| Compound | Space group | System | Method | Remark | Result |
|---|---|---|---|---|---|
| monoclinic I2O5 (diiodine pentoxide) | P21/c | - | r²SCAN | - | volume 15.7 Å³/atom |
| hexagonal BaTi(BO3)2 (barium titanium borate) | P63/m | spin polarisation off | r2SCAN+rVV10 | - | density 4.21 g/cm³; cohesive energy 6.78 eV/atom |
| monoclinic CdI4V | Cm | - | GGA-PBEsol | the magnetic order is undecided | magnetic moment 0.50 μB/atom |
| tetragonal CrHO2Sr | P4/mmm | - | GGA-PBE | - | density 5.15 g/cm³; energy above competing phases -18 meV/atom; cohesive energy 4.68 eV/atom; states at Fermi level 0.30 per eV per atom |
| NaSr4Sb3O12 | P21/c | - | r²SCAN | - | magnetic moment 0.00 μB/atom |
| cubic Be5Ir | F-43m | - | r²SCAN | - | formation energy -0.43 eV/atom |
| AlB2-type ytterbium disilicide | - | - | r²SCAN | - | formation energy -0.53 eV/atom |
| monoclinic CoF6W | C2 | - | r2SCAN+U | - | calculated band gap 2.02 eV |